First-principles data

LDA predicts that Cu2HgGeTeS2Se (#8) (remark: doubtful: it includes the strain energy of another functional's geometry) has an energy of mixing from Cu2HgGeS3Se and Cu2HgGeTe3Se in the Cm structure of 25.86 meV/atom.